Calculated properties

| compound | space group | system | method | remark | energy of formation [eV] |
|---|---|---|---|---|---|
| Y<sub>2</sub>FeZnC | P4/mmm | v<sub>C</sub> (q = 0), supercell size: 30 atoms, reference: pure elements | DFT-PBEsol | doubtful | 1.88 |
| Sn<sub>2</sub>GeSi | Cm | O<sub>i</sub> (q = 0), supercell size: 24 atoms, reference: pure elements | DFT-r2SCAN | - | -2.32 |
| CrMn<sub>2</sub>Pt | P4/mmm | v<sub>Pt</sub> (q = 0), supercell size: 32 atoms, reference: pure elements | DFT-PBEsol | doubtful | 3.88 |
| Ga6AlPAs6 | R3m | neutral Ga vacancy (site 6 of 6), 42-atom cell, from the pure elements | SevenNet-0 (machine-learned potential) | - | 2.17 |
| Y<sub>5</sub>Ni<sub>2</sub>As | Fmmm | Y<sub>i</sub> (q = 0), supercell size: 32 atoms, reference: pure elements | PET-MAD-S 1.6 (machine-learned potential) | - | 3.41 |
| Y<sub>6</sub>Al<sub>2</sub>N | Fm-3m | v<sub>N</sub> (q = 0), supercell size: 36 atoms, reference: pure elements | DFT-PBEsol | - | 4.24 |
| Sc4In3AlN8 | Pm | neutral N vacancy (next to 1 Al and 5 Sc), 32-atom cell, from the pure elements | DFT-PBEsol | - | 4.00 |
| RhPt2 | I4/mmm | neutral Pt vacancy, 27-atom cell, Pt-rich | DFT-HSE06 | doubtful: it includes the strain energy of another functional's geometry | 0.92 |
| HfNiAl<sub>5</sub> | P4/mmm | Ni<sub>i</sub> (q = 0), supercell size: 28 atoms, reference: pure elements | DFT-r2SCAN | - | -0.54 |
| Mg<sub>5</sub>Zn<sub>3</sub>O<sub>8</sub> | Pm | v<sub>O</sub> (q = 0) (site 3 of 8), supercell size: 32 atoms, reference: pure elements | MACE-MPA-0 (machine-learned potential) | - | 5.20 |
| Sc<sub>6</sub>PtTe<sub>2</sub> | P31m | Sc<sub>i</sub> (q = 0), supercell size: 27 atoms, reference: pure elements | BEEF-vdW | doubtful: it includes the strain energy of another functional's geometry | 3.44 |
| RhPdIn<sub>2</sub> | P4/mmm | Pd<sub>Rh</sub> (q = 0), supercell size: 32 atoms, reference: pure elements | DFT-r2SCAN | - | -0.02 |